Calculated properties

- N₂VWZr in Cc: DFT (r2SCAN) formation energy -0.9 eV/atom